Computed values

LAK on r2SCAN geometries predicts that a Ga atom (bonded to 4 O; 3.40 Å from the defect) at an O vacancy (charge +2; the missing O was bonded to 1 In, 1 Ga and 1 Zn; nearest metals Ga at 2.2 Å, In at 2.3 Å, Zn at 2.3 Å, Zn at 2.7 Å and Zn at 3.2 Å) in a-InGaZnO4 obtained at a quenching rate of 3 K ps⁻¹ (remark: such values missed their lab check; a learned potential made the glass; the sign means little, as η is near 1) has a ⁷¹Ga C_Q of -19.3 MHz.